1. cubic BaHg (Pm-3m): DFT (PBEsol) density of states within about 0.2 eV of the Fermi level 0.677 states/eV per atom, mean Fermi velocity 6.876 10⁵ m/s
2. orthorhombic Sc3InN4 (Fmmm): DFT (PBE) lattice constant a 6.438 Å, lattice constant b 9.176 Å, lattice constant c 12.92 Å
3. cubic In4Sb3P (P-43m): revPBE+D3(BJ) bulk modulus 48 GPa
4. monoclinic In4GaP4As (Cm), (010) face, 4.1 Å film: PBE+D3(BJ) (remark: doubtful: it includes the strain energy of another functional's geometry) surface energy 0.70 J/m2
5. monoclinic Mo4SSe7 (Cm): rev-vdW-DF2 mean electron effective mass 0.60 m_e
6. CuCl (P42/ncm), sheet, 4 layers: optB88-vdW ionization energy 6.09 eV
7. monoclinic Ge2SSe (P21/m): GLLB-SC (remark: doubtful) hole mass (harmonic mean over directions) 0.535 m_e
8. monoclinic Ga2PAs (C2/m), (100) face, 13.1 Å film: PBEsol+D3 ionization energy 4.55 eV
9. Mn2CoO3 (Immm): DFT (PBEsol) volume 9.7 Å³/atom
10. cubic Li4Cl3F (Pm-3m): HSE06@PBE theoretical band gap 7.33 eV
11. monoclinic WMoS3Se (Pm), free-standing 2D crystal, 2 layers: PBE+D3(BJ) (remark: doubtful) ionization energy 5.62 eV
12. Cd5ZnS6 (P3m1), neutral S vacancy (site 3 of 6), 48-atom cell, from the pure elements: PET-OMat-S+D3(BJ) (machine-learned potential) formation energy 2.96 eV
13. orthorhombic Zr2BC2 (Fmmm): DFT (PBEsol) volume 11.8 Å³/atom
14. monoclinic Ge2SiN4 (Cc): DFT (PBE) theoretical band gap 2.33 eV
15. tetragonal hafnia (P42/nmc), (100) face, 14.4 Å film: DFT (PBE) ionization energy 5.84 eV
16. hexagonal Nb2CrCo3 (P63/mmc), zinc-on-chromium substitution (Zn_Cr), 25% Zn: r2SCAN meta-GGA lattice constant a 4.821 Å, lattice constant c 7.582 Å, mean distance from the doped site to its 6 nearest neighbours 2.418 Å, change in volume per atom 0.495 %
17. K2NiF4-type Ba2RuO4 (I4/mmm), (001) surface, 6.7 Å film: DFT (PBE) surface energy 0.39 J/m2
18. trigonal MgCd3Zn4Se8 (P3m1): PET-MAD-S 1.6 (machine-learned potential) elastic constant C44 17.20 GPa, highest zone-centre vibration of the computed cell 299.0 cm⁻¹, energy of mixing from CdZnSe2 and MgZnSe2 in the P3m1 structure 0.097 meV/atom
19. monoclinic Cd12Se9Te2S (Cm): Stillinger-Weber (force field) transverse speed of sound in a polycrystal 2.269 km/s, elastic Debye temperature 246.1 K
20. BiSbSeTe2 (R3m), sheet, 2 layers: HSE06 hybrid DFT (remark: doubtful) electron affinity 4.54 eV
21. MnP-type nickel monosilicide, (100) face, 5.0 Å film: DFT-LDA work function 5.08 eV; vs experimental value: NiSi (Pnma): work function = 4.84 eV (approximate value)
22. orthorhombic boron nitride (Fmm2), free-standing 2D crystal, 1 layer: DFT (PBE) ionization energy 5.82 eV
23. delafossite LuAgO2: HSE06@PBE theoretical widest gap near the Fermi level 3.619 eV, theoretical gap between filled and empty levels 3.619 eV
24. CuZnO2 (P3m1), (11-20) surface, 4.8 Å film: DFT (PBEsol) surface energy 0.96 J/m2